We ran r²SCAN+SOC on V2Hf2CN2 (Imm2) and found that its ΔEf is -1.09 eV/atom.
We ran SCAN on GaB2P3 (P3m1) (remark: doubtful: the gap is so narrow that the bands may be inverted) and found that its me* is 0.33 mₑ.
When Al3P2As (Cm) is calculated with optPBE-vdW, the calculated smallest direct gap is 1.719 eV.
When Hg2Cd2S3Te (Pc) is calculated with TM (remark: doubtful: it includes the strain energy of another functional's geometry), the ΔEf is -0.31 eV/atom.